formula; symmetry; case; method; remark; result
N2OSiTi; Cc; (010) face, 8.7 Å thin film; PW91; -; IP 4.98 eV
AsBr2KSn2; P-6m2; (11-20) face, 6.3 Å thin film; HSE06; -; IP 4.68 eV
CuPt-ordered AlAs2Ga; R3m; (11-20) face, 4.0 Å thin film; PBE; -; calculated energy gap 1.69 eV
C2HfSi; P3m1; -; HSE06@PBE; -; calculated energy gap 1.93 eV
MnSe; C2/m; Cl substituting for Se, under +2% of biaxial strain in the (11-20) plane, 1 in 18; PBEsol; -; "lattice parameter a 6.596 Å; lattice parameter b 3.677 Å; length of lattice vector c 3.813 Å; average nearest-neighbor distance at the 6-coordinate dopant site 2.826 Å; per-atom volume change ΔV/V0 -0.462 %"
Ge3Si7Sn2; P3m1; V_Ge^0 center (site 1 of 3), 36 atoms per supercell; r2SCAN; -; electronic DOS in a window of about ±0.4 eV centered on the Fermi energy 0.148 states/eV per atom
ZrBeSi; P63/mmc; (11-20) surface, 9.3 Å film; revTPSS; doubtful: it includes the strain energy of another functional's geometry; surface formation energy 2.56 J/m^2
FePtSi2; P21; (001) face, 9.4 Å thin film; PBE; doubtful; "average distance from each atom to its closest neighbor 2.331 Å; film thickness t from the outermost nuclear positions 8.375 Å; smallest interatomic separation 2.255 Å"